DFT results

| Compound | Space group | Method | Remark | Result |
|---|---|---|---|---|
| Ni-Al compound NiAl$_2$ | #63 | BEEF-vdW | - | N(E) within ~0.2 eV of E$_F$ 0.450 states/eV per atom |
| B19 TiPd | Pmma | HSE06 | - | N(E) within ~0.2 eV of E$_F$ 0.782 states/eV per atom; Fermi-surface average of v$_F$ 3.858 10⁵ m/s |
| Ti-Mn-Fe compound Ti$_3$Mn$_2$Fe | #123 | r2SCAN | doubtful | N(E) within ~0.2 eV of E$_F$ 0.742 states/eV per atom; degree of spin polarisation around E$_F$ -55.09 %; largest local magnetic moment (spin contribution) 1.988 μ_B |
| WGeSi | #107 | BEEF-vdW | - | N(E) within ~0.2 eV of E$_F$ 0.172 states/eV per atom; Fermi-surface average of v$_F$ 4.771 10⁵ m/s |